First-principles data

crystal; symmetry; theory; E_f [eV/atom]
Ba4Pd; P2/m; r2SCAN+rVV10; -0.27